PBEsol on r²SCAN+rVV10 geometries run on unsupported 6-cation-layer (001) slab cleaved from ferroelectric o-HfO2 (Pca21), polar axis c, 1×2 cell, with 2 × (OH⁻ added on the positive face and H⁺ added on the negative face), doped with 1 N for O and 1 F for O per 52 Å² cell, dopants in the outermost cation layer at the polarization's positive face (remark: not checked against measurements; includes a lasting rearrangement of the host) finished: solution energy (taking up HF and NH3 and giving off H2O) = 0.621 eV per N
r²SCAN on r²SCAN+rVV10 geometries run on unsupported 6-cation-layer (001) slab cleaved from ferroelectric o-ZrO2 (Pca21), polar axis c, 1×2 cell, with 2 × (OH⁻ added on the positive face and H⁺ added on the negative face), doped with 2 N for O and 1 O vacancy per 53 Å² cell, dopants in the outermost cation layer at the polarization's negative face (remark: not checked against measurements) finished: dopant solution energy referenced to NH3 (taken up) and H2O (released) = 1.962 eV per N